First-principles data

| Compound | Symmetry | Functional | Pb 6s orbital occupancy per atom | Lead 6s band centre (filled states only, valence band top at zero) [eV] | Pb 6p orbital occupancy per atom | In 5s orbital occupancy per atom | Indium 5s band centre (filled states only, valence band top at zero) [eV] | In 5p orbital occupancy per atom |
|---|---|---|---|---|---|---|---|---|
| Na3PbIn3Br8 | R-3m | r2SCAN+rVV10 | 2.0 | -6.99 | 1.4 | 1.9 | -2.39 | 0.8 |